Computed values

At the HSE06 level, C on Si's site with added H near the interface of SiO2 on Si0.75Ge0.25(001) strained to Si (within Si₀.₇₅Ge₀.₂₅, 3.5 Å from interface no. 1) (remark: one site in one model) shows a net spin moment (charge state -1) of 0.00 μB.